First-principles data

InP: the InP(110) surface with 2 O, 1 Si and 2 H added, structure e77960 by DFT-r2SCAN → energy from the start -3.96 eV
KNaO [No. 62] by DFT-HSE06 → calculated band gap 4.1 eV
MoSi2-type HfPd<sub>2</sub> by DFT-r2SCAN → volume 17 Å³/atom
antimony in silver at +1 GPa and 201 °C by PBEsol barriers and modes in the five-frequency model (remark: positive pressure is hydrostatic tension) → log10 of the solute's D in cm²/s -17.70